DFT results

CsICl6 (space group R-3), -4.5% biaxial strain in the (0001) plane, other dimensions held / HSE06+BSE / median energy of the optical transitions 7.449 eV
rhombohedral double perovskite Ba₂BiTaO₆, under 4 GPa pressure / DFT-PBEsol / median energy of the optical transitions 6.616 eV
Ga₆As₃P₂Sb (space group Cm) / DFT-r2SCAN / median energy of the optical transitions 3.555 eV
LuAlO₃ (space group R3m), fixed BiAlO₃ cell / HSE06+BSE / median energy of the optical transitions 8.188 eV